First-principles data

Crystal; Theory; Remark; Result
hexagonal tungsten mononitride (0001)/monoclinic barium orthotitanate (10-1) junction; r²SCAN+rVV10; this method failed a lab check: work of separation; work of separation 1.94 J/m²
Pm-3m LuMg(100) on Pm-3m LaMg(100); r²SCAN+rVV10; -; "work of separation 1.74 J/m²; shortest distance across 3.06 Å; contact potential -0.27 eV"